Computed values

hydroxylated anatase TiO2(001), with 4.7 terminal OH per nm², surface Ti atom (bonded to 5 O, and to F of the adsorbate; 1.5 Å below the adsorbate-free surface's top heavy atom) beside reacted HF (split into F (on Ti) and H (on O)), coverage 0.78 per nm² | r2SCAN+rVV10 (remark: the real surface's full reconstruction is left out; other products may be lower) | d_min(Ti–O): 1.81 angstrom | maximum Ti–O bond length: 2.10 angstrom | r(Ti_surf–F_ads): 2.26 angstrom